Ga2SSe (P3m1), +1% axial strain in the [11-20] direction | PET-OMat-S+D3(BJ) (machine-learned potential) | energy relative to the unstrained cell: 0.652 meV/atom | uniaxial stress, positive in tension: 0.914 GPa
GeSi (P-6m2), (10-10)-plane biaxial strain: -0.5% | LDA | energy relative to the unstrained cell: 0.657 meV/atom | mean in-plane stress, positive in tension: -1.035 GPa
CoAu2Ag (C2/m), -0.8% uniaxial strain along [100] | PET-OMat-S (machine-learned potential) | energy relative to the unstrained cell: 0.219 meV/atom | uniaxial stress, positive in tension: -0.544 GPa
AlGaO3 (R32), (10-10) plane strained biaxially by -3.6%, remaining dimensions unchanged | PBE+SOC | energy relative to the unstrained cell: 41.59 meV/atom | mean in-plane stress, positive in tension: -21.31 GPa
HfPtS4 (P2/m), (100)-plane biaxial strain: -1.5% | r2SCAN+D3(BJ) | energy relative to the unstrained cell: 4.688 meV/atom | mean in-plane stress, positive in tension: -2.470 GPa
PZT 50/50 (Pmm2), +0.75% axial strain in the [100] direction | GGA-PBEsol | energy relative to the unstrained cell: 0.362 meV/atom | uniaxial stress, positive in tension: 1.181 GPa
AsBiK2S6Sn (P3), (0001)-plane biaxial strain: +1% | PET-OMat-S (machine-learned potential) | energy relative to the unstrained cell: 1.287 meV/atom | mean in-plane stress, positive in tension: 0.736 GPa
Co2Fe4NiPt (C2/m), (001)-plane biaxial strain: -2% | EAM (force field) | energy relative to the unstrained cell: 9.840 meV/atom | mean in-plane stress, positive in tension: -7.253 GPa
GaIn2N4Sc (Cm), (001) plane strained biaxially by -1.5%, remaining dimensions unchanged | SevenNet-0 (machine-learned potential) | energy relative to the unstrained cell: 6.481 meV/atom | mean in-plane stress, positive in tension: -4.918 GPa
MoS4Sn (P-6m2), (0001)-plane biaxial strain: +1.5% | LDA | energy relative to the unstrained cell: 6.501 meV/atom | mean in-plane stress, positive in tension: 3.597 GPa
β-silicon carbide, -1% axial strain in the [001] direction | GFN1-xTB (tight binding) | energy relative to the unstrained cell: 0.860 meV/atom | uniaxial stress, positive in tension: -2.430 GPa
InSe, sheet, +2.4% biaxial strain in its plane | SevenNet-0 (machine-learned potential) | energy relative to the unstrained cell: 7.361 meV/atom | mean in-plane stress, positive in tension: 1.374 N/m